{"compound": "AlIr", "space_group": "Pm-3m", "system": "Al_i, aluminum split-interstitial pair centered on an aluminum lattice site, approx. ⟨01-1⟩-oriented", "method": "PBEsol + dilute-defect thermodynamics", "remark": "not checked against measurements; pairs of vacancies form at almost no cost in this crystal", "Arrhenius formation energy at 300 °C at exact stoichiometry [eV]": 8.72, "effective defect formation energy E_f,eff from the local Arrhenius slope of concentration at 300 °C, off-stoichiometric with 0.2 at.% excess Al [eV]": 8.61, "effective defect formation energy E_f,eff from the local Arrhenius slope of concentration at 300 °C, off-stoichiometric with 0.2 at.% excess Ir [eV]": 8.83}
{"compound": "Al6Re", "space_group": "Cmcm", "system": "Re_i, Re–Al split dumbbell centred on an Al lattice site, aligned close to ⟨-112⟩", "method": "PBEsol + dilute-defect thermodynamics", "remark": "not checked against measurements", "Arrhenius formation energy at 300 °C at exact stoichiometry [eV]": 2.75, "effective defect formation energy E_f,eff from the local Arrhenius slope of concentration at 300 °C, off-stoichiometric with 0.2 at.% excess Al [eV]": 3.83, "effective defect formation energy E_f,eff from the local Arrhenius slope of concentration at 300 °C, off-stoichiometric with 0.2 at.% excess Re [eV]": 1.20}
{"compound": "Os2Al3", "space_group": "I4/mmm", "system": "Os on Al's site, site of multiplicity 2 and symmetry 4/mmm", "method": "PBEsol + dilute-defect thermodynamics", "remark": "not checked against measurements; uses lower magnetic states in which it wasn't relaxed", "Arrhenius formation energy at 300 °C at exact stoichiometry [eV]": 1.36, "effective defect formation energy E_f,eff from the local Arrhenius slope of concentration at 300 °C, off-stoichiometric with 0.2 at.% excess Al [eV]": 2.72, "effective defect formation energy E_f,eff from the local Arrhenius slope of concentration at 300 °C, off-stoichiometric with 0.2 at.% excess Os [eV]": 0.00}
{"compound": "Ni3Si", "space_group": "Pm-3m", "system": "Si on Ni's site", "method": "RPBE + dilute-defect thermodynamics", "remark": "not checked against measurements; uses lower magnetic states in which it wasn't relaxed", "Arrhenius formation energy at 300 °C at exact stoichiometry [eV]": 1.03, "effective defect formation energy E_f,eff from the local Arrhenius slope of concentration at 300 °C, off-stoichiometric with 0.2 at.% excess Ni [eV]": 2.06, "effective defect formation energy E_f,eff from the local Arrhenius slope of concentration at 300 °C, off-stoichiometric with 0.2 at.% excess Si [eV]": 0.00}
{"compound": "Al5W", "space_group": "P6322", "system": "W_Al, multiplicity-2 site with local symmetry 3.2, lowest of such forms found", "method": "PBEsol + dilute-defect thermodynamics", "remark": "not checked against measurements", "Arrhenius formation energy at 300 °C at exact stoichiometry [eV]": 1.53, "effective defect formation energy E_f,eff from the local Arrhenius slope of concentration at 300 °C, off-stoichiometric with 0.2 at.% excess Al [eV]": 3.01, "effective defect formation energy E_f,eff from the local Arrhenius slope of concentration at 300 °C, off-stoichiometric with 0.2 at.% excess W [eV]": -0.01}
{"compound": "calcium disilicide", "space_group": "R-3m", "system": "V_Ca", "method": "PBEsol + dilute-defect thermodynamics", "remark": "the same calculation in r2SCAN missed its lab check on diffusion in compounds", "Arrhenius formation energy at 300 °C at exact stoichiometry [eV]": 1.04, "effective defect formation energy E_f,eff from the local Arrhenius slope of concentration at 300 °C, off-stoichiometric with 0.2 at.% excess Ca [eV]": 3.19, "effective defect formation energy E_f,eff from the local Arrhenius slope of concentration at 300 °C, off-stoichiometric with 0.2 at.% excess Si [eV]": 0.19}
{"compound": "Al3Nb", "space_group": "I4/mmm", "system": "Al vacancy, site of multiplicity 4 and symmetry -4m2, D022 structure", "method": "RPBE + dilute-defect thermodynamics", "remark": "the same calculation in r2SCAN missed its lab check on diffusion in compounds", "Arrhenius formation energy at 300 °C at exact stoichiometry [eV]": 2.16, "effective defect formation energy E_f,eff from the local Arrhenius slope of concentration at 300 °C, off-stoichiometric with 0.2 at.% excess Al [eV]": 2.70, "effective defect formation energy E_f,eff from the local Arrhenius slope of concentration at 300 °C, off-stoichiometric with 0.2 at.% excess Nb [eV]": 1.75}
{"compound": "rhodium monosilicide", "space_group": "P213", "system": "Si_Rh", "method": "RPBE + dilute-defect thermodynamics", "remark": "not checked against measurements", "Arrhenius formation energy at 300 °C at exact stoichiometry [eV]": 3.36, "effective defect formation energy E_f,eff from the local Arrhenius slope of concentration at 300 °C, off-stoichiometric with 0.2 at.% excess Rh [eV]": 5.37, "effective defect formation energy E_f,eff from the local Arrhenius slope of concentration at 300 °C, off-stoichiometric with 0.2 at.% excess Si [eV]": 1.32}
{"compound": "AlOs", "space_group": "Pm-3m", "system": "Al_Os", "method": "PBEsol + dilute-defect thermodynamics", "remark": "not checked against measurements; uses lower magnetic states in which it wasn't relaxed", "Arrhenius formation energy at 300 °C at exact stoichiometry [eV]": 1.11, "effective defect formation energy E_f,eff from the local Arrhenius slope of concentration at 300 °C, off-stoichiometric with 0.2 at.% excess Al [eV]": 0.00, "effective defect formation energy E_f,eff from the local Arrhenius slope of concentration at 300 °C, off-stoichiometric with 0.2 at.% excess Os [eV]": 2.21}
{"compound": "Al3Ni", "space_group": "Pnma", "system": "Ni vacancy", "method": "r²SCAN + dilute-defect thermodynamics", "remark": "this method missed its lab check on diffusion in compounds", "Arrhenius formation energy at 300 °C at exact stoichiometry [eV]": 1.12, "effective defect formation energy E_f,eff from the local Arrhenius slope of concentration at 300 °C, off-stoichiometric with 0.2 at.% excess Al [eV]": 0.00, "effective defect formation energy E_f,eff from the local Arrhenius slope of concentration at 300 °C, off-stoichiometric with 0.2 at.% excess Ni [eV]": 1.96}
{"compound": "Cu3Al", "space_group": "Pmmn", "system": "interstitial Cu, in an open site, not as a dumbbell, lowest such form found, with the a axis shorter than b", "method": "r²SCAN + dilute-defect thermodynamics", "remark": "not checked against measurements", "Arrhenius formation energy at 300 °C at exact stoichiometry [eV]": 3.24, "effective defect formation energy E_f,eff from the local Arrhenius slope of concentration at 300 °C, off-stoichiometric with 0.2 at.% excess Al [eV]": 3.33, "effective defect formation energy E_f,eff from the local Arrhenius slope of concentration at 300 °C, off-stoichiometric with 0.2 at.% excess Cu [eV]": 3.16}
{"compound": "ditantalum silicide", "space_group": "I4/mcm", "system": "Si_Ta", "method": "PBEsol + dilute-defect thermodynamics", "remark": "not checked against measurements", "Arrhenius formation energy at 300 °C at exact stoichiometry [eV]": 2.51, "effective defect formation energy E_f,eff from the local Arrhenius slope of concentration at 300 °C, off-stoichiometric with 0.2 at.% excess Si [eV]": 0.00, "effective defect formation energy E_f,eff from the local Arrhenius slope of concentration at 300 °C, off-stoichiometric with 0.2 at.% excess Ta [eV]": 5.81}
{"compound": "Al2Sc", "space_group": "Fd-3m", "system": "Sc_i, scandium split-interstitial pair centered on an scandium lattice site, approx. ⟨1-10⟩-oriented", "method": "RPBE + dilute-defect thermodynamics", "remark": "not checked against measurements", "Arrhenius formation energy at 300 °C at exact stoichiometry [eV]": 5.17, "effective defect formation energy E_f,eff from the local Arrhenius slope of concentration at 300 °C, off-stoichiometric with 0.2 at.% excess Al [eV]": 6.09, "effective defect formation energy E_f,eff from the local Arrhenius slope of concentration at 300 °C, off-stoichiometric with 0.2 at.% excess Sc [eV]": 4.26}
{"compound": "titanium trialuminide", "space_group": "I4/mmm", "system": "titanium antisite on the aluminum site paired with aluminum interstitial, energetically most favorable configuration among those sampled, TiAl3 prototype, Strukturbericht D0_22", "method": "RPBE + dilute-defect thermodynamics", "remark": "not checked against measurements", "Arrhenius formation energy at 300 °C at exact stoichiometry [eV]": 3.82, "effective defect formation energy E_f,eff from the local Arrhenius slope of concentration at 300 °C, off-stoichiometric with 0.2 at.% excess Al [eV]": 4.73, "effective defect formation energy E_f,eff from the local Arrhenius slope of concentration at 300 °C, off-stoichiometric with 0.2 at.% excess Ti [eV]": 2.89}
{"compound": "AlPt", "space_group": "P213", "system": "aluminum antisite on the platinum site paired with platinum interstitial, most stable of the geometries considered", "method": "RPBE + dilute-defect thermodynamics", "remark": "not checked against measurements", "Arrhenius formation energy at 300 °C at exact stoichiometry [eV]": 4.19, "effective defect formation energy E_f,eff from the local Arrhenius slope of concentration at 300 °C, off-stoichiometric with 0.2 at.% excess Al [eV]": 3.11, "effective defect formation energy E_f,eff from the local Arrhenius slope of concentration at 300 °C, off-stoichiometric with 0.2 at.% excess Pt [eV]": 4.89}
{"compound": "copper dialuminide", "space_group": "I4/mcm", "system": "Cu_i, most stable open-site configuration found, dumbbells excluded", "method": "RPBE + dilute-defect thermodynamics", "remark": "not checked against measurements", "Arrhenius formation energy at 300 °C at exact stoichiometry [eV]": 1.01, "effective defect formation energy E_f,eff from the local Arrhenius slope of concentration at 300 °C, off-stoichiometric with 0.2 at.% excess Al [eV]": 1.40, "effective defect formation energy E_f,eff from the local Arrhenius slope of concentration at 300 °C, off-stoichiometric with 0.2 at.% excess Cu [eV]": 0.63}